Calculated properties

According to PBEsol at r2SCAN's lattice, the (Si_{Ga}–Ca_{Ga}) defect complex in monoclinic Ga2O3 (charge 0, at a 6-fold site of Ga and a 4-fold site of Ga, C1 symmetry, local vibrational mode: the 3rd highest of 4, mainly a stretch of O-Si) (remark: its lab check passed, but had no case like this; may lie within the host's longitudinal optical band) has a harmonic frequency ω of 830 1/cm. At the rev-vdW-DF2 level, BOC(CH3)(CHC(CH3)(O))_ad → acac_ad + B_ad on rhodium (100) (acac: acetylacetonate) shows a B-O separation at the saddle point for the dissociating bond of 2.08 angstrom, an imaginary frequency of the transition state (magnitude, rigid slab) of 247 1/cm, a transition-state net Bader charge of the adsorbate of -0.39 e and an E_ZPE(TS) − E_ZPE(IS) of -0.04 eV. According to RPBE, diffusion of the pair of substitutional Ti and a vacancy on Rh sites along the Σ5 (310)[001] symmetric tilt grain boundary in CsCl-type RhAl (remark: not checked against measurements) has a migration energy along [001] of 1.32 eV. According to DFT-r2SCAN, an interstitial Sn in porous organosilicate glass (SiCOH) (methyl:Si ratio 2:3) (q = +2, ensemble mean over amorphous models, lowest-energy site in each) (remark: this method missed its lab check; the glass is a bond-switching model) has a distance from Sn to its nearest neighbor of 2.32 angstrom. According to HSE06-D3(BJ)//r2SCAN+rVV10, the reaction Si(OCH3)* + CH3OH(g) → Si(OCH3)2* + H* (on O) at a top Si atom (originally bonded to 4 O) on amorphous SiO2 with 1.4 free OH groups per square nanometre (lateral cell area of 1.45 nm²) (remark: not checked against measurements; a state may be metastable; another Si also takes a fifth neighbour, which the equation doesn't show; one patch of a glass that a learned potential made; the site is in a strained three-membered ring; the surface is metastable, as it has a lower form) has a ΔE of ligand uptake of -1.02 eV. At the RPBE ΔSCF on r2SCAN+rVV10 geometries level, a C atom (in C3NiO3; bonded to O and Ni, and to Ir of the surface; one of 2 alike) of the adsorbed product of the step Ni(CO)4 → Ni(CO)3* + CO* on bare Ir(111) (coverage 0.98 per nm²) (remark: its lab check passed, but had no case like this; the product may have lower forms) shows a C 1s core-level binding energy (CLBE, Fermi-level reference, aligned to one measured peak) of 285.72 eV. According to DFT-r2SCAN, the (W_{Hf}–Si_{Hf}) defect complex in monoclinic HfO2 in #14 (charge +1, C1 symmetry, atom: the defect's Si, with 4 O as neighbours) has a highest single-atom vibrational wavenumber with all other atoms frozen of 633 1/cm, a middle principal Einstein frequency of the atom with the rest of the lattice held fixed of 606 1/cm and an Einstein wavenumber along the softest principal axis (all other atoms fixed) of 514 1/cm. According to transition-state theory on RPBE with rev-vdW-DF2's prefactor, a single H adatom on clean RuAl(110) (remark: the same calculation in r2SCAN+rVV10 missed its lab check on barriers) has a jump rate per path in the next-easiest direction after the easiest at 25 °C of 150 s⁻¹, a jump rate per path in the next-easiest direction after the easiest at 100 °C of 24000 s⁻¹, a jump rate per path in the next-easiest direction after the easiest at 250 °C of 7.9e+06 s⁻¹ and a jump rate per path in the next-easiest direction after the easiest at 400 °C of 2e+08 s⁻¹. According to HISS, an O-vacancy defect near the HfO2(100) (orthorhombic)/SiO2 (amorphous) interface (0.3 Å into the orthorhombic HfO2 from interface 1, total charge +2, reaction: H in the O vacancy + H on a nearby anion → the vacancy + H2) (remark: one path at one site in one model; an end point may not be fully relaxed; the path dips below its end; not checked against measurements) has a reaction energy ΔEr (EFS − EIS) of -0.27 eV. At the r2SCAN-D4//ωB97X-D3(BJ) level, the gas-phase dissociative ionization e⁻ + LaCp2(SH) → LaCp(SH)⁺ + Cp + 2 e⁻ (remark: not checked against measurements) shows a reaction threshold energy from thermochemistry at 0 K of 9.24 eV. According to HISS, interstitial O in wurtzite AlN in P63mc (net spin 1 μB at charge -1 and 0 μB at charge -2, in a metastable form at charge -1) (remark: one charge is never the lowest (negative U); from an extrapolated curve; such barriers missed their lab check, and real ones can be far lower) has a classical activation energy for hole capture at charge -2, from the CC diagram of 1.61 eV. At the HSE06-D3(BJ)//r2SCAN+rVV10 level, the etch step (*N)3SiF + HF(g) → (*N)2SiF2 + *NH (HF breaking the Si-N back bond, with a neighbouring group of the surface as the proton's relay) on (10-10) face of beta-Si3N4 carrying 4.5 NH2 and 4.5 NH groups per square nanometer (periodic slab with a lateral area of 1.32 nm²) (remark: not checked against measurements) shows a binding energy of the reactant to the surface (negative if bound) of -0.91 eV, a relative energy of the product (separated reactants = 0) of -0.25 eV and a reaction energy at the most favourable site found (product relative to separated reactants) of -0.49 eV. At the transition-state theory with Eckart tunneling on CCSD(T)//ωB97X-D3(BJ) level, the gas-phase reaction Rh(acac) + H2S → RhH(acac)(SH) (acac: acetylacetonate) (remark: the same calculation in ωB97M-V missed its lab check on rates; in ωB97M-V at 300 °C it's limited by collisions, so only an upper bound; a ground state's spin is unsure; needs a change of spin, so may be far slower; overstated, as the saddle lies below the reactants; may be far slower at low pressure; its basis overbinds saddles with such heavy atoms, so the barrier is probably too low) shows a log10 k_HPL (singlet pathway, T = 100 °C, k in cm³/molecule/s) of -9.4, a log10 k_HPL (singlet pathway, T = 200 °C, k in cm³/molecule/s) of -9.3, a log10 k_HPL (singlet pathway, T = 300 °C, k in cm³/molecule/s) of -9.3 and a log10 k_HPL (singlet pathway, T = 400 °C, k in cm³/molecule/s) of -9.3. At the DFT (LDA) level, polar orthorhombic (Pca21) ZrO2 with Ce on 12.5% of the cation sites ((111) film at 0% biaxial strain, one quasi-random Zr28Ce4O64 cell, uniform polarization reversal with the polar and spacer layers swapping roles) (remark: the same calculation in r2SCAN+rVV10 missed its lab check; real films switch at far lower fields) shows an intrinsic Ec from the steepest slope of the path (forward) of 6.8 MV/cm and a backward-switching intrinsic Ec, from the steepest gradient of the energy–polarization path of 6.7 MV/cm. According to optB88-vdW//rev-vdW-DF2, the reaction Ru(EtCp)(dmpd)* → Ru(dmpd)* + (EtCp)* on Ru(10-15) precovered with 5.9 CO per nm² (1.69 nm² cell, dmpd: 2,4-dimethylpentadienyl) (remark: the same calculation in rev-vdW-DF2 missed its lab check on clean surfaces' barriers; no saddle was found on the path) has a ΔE_max of the proposed path vs. adsorbed reactant of 0.05 eV. At the r2SCAN with a full core hole level, an O atom (neighbours Ga at 1.96 Å (which has 5 O), Ga at 1.96 Å (5 O), In at 2.22 Å (5 O)) in amorphous In-Ga-Zn-O (In:Ga:Zn = 1:4:1) (no defects, quench #1, broadening = 1 eV, energy calibrated to expt. ZnO peak) (remark: not checked against measurements; a learned potential made the glass) shows a peak absorption cross section at the oxygen K edge (1st peak out of 3) of 1.10 Mb, an oxygen K-edge photoabsorption cross section at peak 2 of 3 of 0.74 Mb and a photoabsorption cross-section σ at the 3rd of 3 O K-edge peaks of 0.74 Mb. According to r2SCAN+rVV10, the reaction H(surface) + HCl(g) → Cl(surface) + H2(g) on Ge(111):H, one H on each top Ge atom, after substituting Cl for 4.8 H per nm² (lateral cell area of 1.25 nm²) (remark: this method missed its lab check on metals) has an average reaction energy from zero to this coverage of -0.68 eV and a mean ΔE_rxn from 2.4 nm⁻² up to this coverage of -0.62 eV. At the transition-state theory on r2SCAN+rVV10 level, the ligand transfer F* + SiHCl(CH3)2 → H* + SiFCl(CH3)2, which hands H to a top Ga atom (originally bonded to 5 F) on GaF3(01-12) at its fivefold site (lateral cell area of 2.01 nm²) (remark: this method missed its lab check on barriers; a lower path may exist; the products lie above the transition state) shows a log10 of the rate per vacant site in s⁻¹ for barrier crossing from the gas phase, 1 Torr and 250 °C of 2.5, a log10 of the rate per vacant site in s⁻¹ for barrier crossing from the gas phase, 1 Torr and 350 °C of 2.0, a log10 of the rate coefficient in s⁻¹ for crossing the activation barrier from the adsorbed state, 150 °C of 2.0, a log10 of the rate coefficient in s⁻¹ for crossing the activation barrier from the adsorbed state, 250 °C of 3.9 and a log10 of the rate coefficient in s⁻¹ for crossing the activation barrier from the adsorbed state, 350 °C of 5.2. At the DFT-HSE06 level, the (Zr_{La}–N_{O}) defect complex in hexagonal La2O3 in #164 (most stable configuration of each charge state) (remark: not checked against measurements) shows a change in defect formation energy at -1.5% volumetric strain under hydrostatic deformation, charge state 0 of -38 meV, a change in defect formation energy at +1.5% volumetric strain under hydrostatic deformation, charge state 0 of 18 meV, an E_form(ε_biax = -2%) − E_form(ε_biax = 0), (001) plane, q = 0 of -172 meV, an E_form(ε_biax = +2%) − E_form(ε_biax = 0), (001) plane, q = 0 of 116 meV, a strain-induced shift in formation energy for the lowest-energy defect orientation, uniaxial stress along [100], -1% strain, q = 0 of -17 meV and a strain-induced shift in formation energy for the lowest-energy defect orientation, uniaxial stress along [100], +1% strain, q = 0 of 6 meV. According to PBEsol on rescaled r2SCAN geometries, hydrogen trapped by the nitrogen vacancy in TaTiN2 in #141 (remark: not checked against measurements; the real crystal is probably full of vacancies, unlike this ideal one) has a log₁₀ cv for 50% H trapping at 100 °C (cv in vacancies per host atom) of -39.1, a log₁₀ cv for 50% H trapping at 400 °C (cv in vacancies per host atom) of -21.8 and a log₁₀ cv for 50% H trapping at 800 °C (cv in vacancies per host atom) of -13.8. At the HSE06-D3(BJ)//r2SCAN+rVV10 with a ωB97M-V cluster correction level, the etch step (*Si)2SiBr2 + Br(g) → (*Si)SiBr3 + *Si• (Br• breaking the Si-Si back bond; once the site has reacted with 1 Br2) on Si(100)-(2×1) surface with every surface dimer terminated by one Br per atom (lateral cell area of 1.18 nm²) (remark: not checked against measurements; includes the strain of a crowded layer; one ligand starts as a bridge to another atom; other bonds change too; without the halogen atom's spin-orbit coupling) shows an energy of reaction, separated reactants to product of -1.36 eV. At the dielectric-dependent r2SCAN hybrid on r2SCAN geometries level, Si on In's site at the P core of the Lomer edge dislocation in InP in F-43m (Burgers vector 1/2⟨110⟩, line along ⟨110⟩, glide plane (001), core structure: 5/7 ring, one defect per 16.7 Å of line) (remark: the same calculation in r2SCAN missed its lab check in Si; includes the potential of a charged line, which depends on the cell; the crystal between the cell's cores is strongly sheared) shows a binding energy to the dislocation in charge state +1 (positive = attractive) of 0.84 eV. At the RPBE on rescaled PBEsol geometries level, the open ledge with line direction [11-2] on the (111)-oriented surface of CoSi2 (fluorite structure, unreconstructed, single-layer step) (remark: not checked against measurements; not resolved from the numerical error) shows a step interaction parameter A (E_int/L = A/w² for step length L and terrace width w) of 385 meV Å. According to HISS + one-dimensional multiphonon theory with HSE06 coupling, the Ta_{i} defect in α-Al2O3 (overall spin moment 0 μB when the defect charge is +3, 1 μB when it is +2, metastable arrangement when it is +2) (remark: one charge is never the lowest (negative U); it has rearranged away from the named sites; from an extrapolated curve; other routes probably dominate; such values missed their lab check badly, and real capture can be far faster) has a direct nonradiative multiphonon electron capture cross section at T = 300 K, initial charge state +3 of 1.4e-20 cm². According to rev-vdW-DF2, SiH2I2 adsorbed on Si-terminated C54-TiSi2(111) precovered with 3.9 (Cp) per nm² (simulation cell of 1.82 nm² in the surface plane) (remark: an adsorbed state may be short-lived; it may split as it lands; the layer has a lower arrangement that the search missed) has a longest iodine-silicon bond length in the adsorbate of 2.46 angstrom and a Si–H bond length in the adsorbate of 1.49 angstrom. At the RPBE level, Ru_Mo at the (114)[1-10] symmetric tilt grain boundary in C11b MoSi2 (A = 0.81 nm² per solute) (remark: not checked against measurements; the fracture surfaces are metastable) shows a Rice-Wang change in cleavage work per impurity atom (negative when embrittling), impurity at its minimum-energy site on either cleaved surface of -0.67 eV. At the ωB97M-V//ωB97X-D3(BJ) level, the gas-phase protolysis Al(CH3CH(CH3)O)(CH3)2 + CH3CH2OH → Al(CH3CH(CH3)O)(CH3CH2O)(CH3) + CH4 shows a ΔHr(T = 298 K) of -140.1 kJ/mol, a reaction Gibbs energy ΔrG at 100 °C and 1 bar of -123.4 kJ/mol, a reaction Gibbs energy ΔrG at 200 °C and 1 bar of -118.3 kJ/mol, a reaction Gibbs energy ΔrG at 300 °C and 1 bar of -113.1 kJ/mol and a reaction Gibbs energy ΔrG at 400 °C and 1 bar of -107.6 kJ/mol. At the BEEF-vdW on rescaled rev-vdW-DF2 geometries level, substitutional Pd at the Co site 4.3 Å below the Co/Si-terminated CoSi(100) surface (remark: the same calculation in rev-vdW-DF2 missed its lab check on pure metals; the clean slab may be magnetic) shows a Pd_Co defect formation energy (μ_Pd from solid Pd, μ_Co from ferromagnetic bulk Co) of 0.85 eV. At the DD-PBE0 on HSE06 geometries level, F on O's site next to F on O's site in cubic Y2O3 in Ia-3 (charge +1, spin 1/2, about C1 symmetry, nucleus: O with 4 Y at 2.21 to 2.30 Å, 4.66 Å from the atom with the most spin) (remark: this charge is never the stable one; the sign means little, as η is near 1) shows a nuclear quadrupole coupling constant of ¹⁷O of 1.07 MHz. According to PBE0-D3(BJ)//ωB97X-D3(BJ), the gas-phase protolysis TiBr3Cl + HCl → TiBr2Cl2 + HBr (remark: the same calculation in ωB97M-V missed its lab check on activation energies) has an enthalpy of activation at 298 K (singlet pathway, from separated reactants) of 42.6 kJ/mol. At the ωB97X-D3(BJ) level, IrCl(CO)3 + SiHCl3 → Ir(SiCl3)(CO)3 + HCl (silylation, gas phase) shows an entropy of the singlet transition state for step 1 of 2 relative to the separated reactants at 298 K and 1 bar of -185.1 J/(mol K) and a ZPE(TS) − ΣZPE(separated reactants) for step 1 of 2 on the singlet path of -0.6 kJ/mol. At the LAK on r2SCAN geometries level, an O atom (bonded to 1 In, 1 Ga and 1 Zn; to 1 In, 1 Ga and 2 Zn without the defect; 3.11 Å from the defect) at an O vacancy with one H 2.2 Å away (charge -1; as H on metal; the missing O was bonded to 2 In and 1 Ga; the metals nearest to the vacant site are In at 1.4 Å, In at 1.9 Å, Ga at 2.9 Å, Zn at 3.0 Å and Ga at 3.1 Å) in amorphous InGaZnO4 of low density (5.53 g/cm³) (remark: such values missed their lab check; a learned potential made the glass; it may ionize in a larger cell; metals trap two of the electrons, and in HSE06 such forms are almost never as stable as charge +1) shows a C_Q (e²qQ/h) of ¹⁷O of 3.64 MHz.